At the HSE06 on r²SCAN geometries level, an H on metal at an O vacancy holding one H (charge -1; with two electrons trapped on metals) in a-In-Ga-O (cation ratio In:Ga = 3:1) (remark: such values missed their lab check, which had only other elements; a learned potential made the glass; most sites may ionize in a larger cell; some sites include a lasting rearrangement of the glass; most sites are probably less stable than at charge +1) shows a ²H C_Q magnitude (mean of 9 sites) of 0.073 MHz, a minimum magnitude of the ²H quadrupolar coupling constant C_Q over 9 sites of 0.055 MHz, a largest absolute ²H quadrupole coupling constant C_Q among 9 sites of 0.096 MHz and a SD (1σ) of abs(C_Q) for ²H over 9 sites of 0.014 MHz.